DFT results

Formula & Symmetry & Method & Remark & Excess enthalpy over a mechanical mixture of C2/m Mg$_2$Nb$_2$S$_7$ and C2/m Cd$_2$Nb$_2$S$_7$ [meV atom⁻¹] \\
\hline
MgCdNb2S7 & C2 & PBEsol & doubtful: the cell and its end members may not have kept one structure & 3.954 \\